Computed values

tetragonal Te1 Zr3 [P4$_2$/n] by r²SCAN => volume per atom 22.9 Å³/atom
cubic Hf1 Mg1 Ni4 [F$\bar{4}$3m] by r²SCAN => Ni–Ni nearest-neighbor distance 2.38 Å, first-neighbor distance r(Hf–Ni) 2.81 Å, first-neighbor distance r(Mg–Ni) 2.81 Å
cubic Ca1 F6 Pb1 [Fm$\bar{3}$m] by r²SCAN => elastic constant C$_{11}$ 151 GPa, elastic constant C$_{12}$ 9.6 GPa, elastic constant C$_{44}$ 7.6 GPa
monoclinic Au2 Pd1 Sb4 [C2/m] by r²SCAN => shear modulus G 23.1 GPa, elastic modulus 63.4 GPa, Poisson coefficient 0.37, mass density 9.90 g/cc, modulus of hydrostatic compression 83.0 GPa, universal anisotropy 0.91
orthorhombic Cu4 Ge2 Y1 [Cmmm] by r²SCAN => ΔH$_f$ -0.34 eV per atom
La3Ga4Al7 [C2/m] by r²SCAN => ρλ along the worst axis 30.2 ×10⁻¹⁶ Ω m²
CeNiC2 [Amm2] by r²SCAN => DOS at the Fermi level 0.45 per eV per atom
RbNaSnO3 [C2/c] by r²SCAN => splitting of the top two valence bands 0.00 eV